DFT results

Q: What does PBEsol give for Ag<sub>2</sub>Ge<sub>2</sub>Si<sub>2</sub>As<sub>5</sub>P [P1, No. 1]?
A: The mean separation ⟨d⟩ between arsenic and its 4 closest neighbors is 2.458 Å.

Q: What does HSE06 give for Al<sub>3</sub>Ga<sub>5</sub>Sb<sub>4</sub>As<sub>4</sub> [Amm2, No. 38]?
A: The mean separation ⟨d⟩ between arsenic and its 4 closest neighbors is 2.505 Å.

Task: estimate the r²SCAN result for MgGeAsP [I212121].
Answer: mean separation ⟨d⟩ between arsenic and its 4 closest neighbors 2.512 Å

Task: estimate the r²SCAN result for AlB<sub>3</sub>Sb<sub>2</sub>As<sub>2</sub> [Cm, No. 8].
Answer: mean separation ⟨d⟩ between arsenic and its 4 closest neighbors 2.190 Å and mean separation ⟨d⟩ between antimony and its 4 closest neighbors 2.392 Å